r2SCAN-D4//ωB97X-D3(BJ) gives the gas-phase DI process e⁻ + TaF5(NH3) → 2e⁻ + TaF5⁺ + NH3 (remark: not checked against measurements) a thermodynamic threshold (T = 0 K) of 14.61 eV.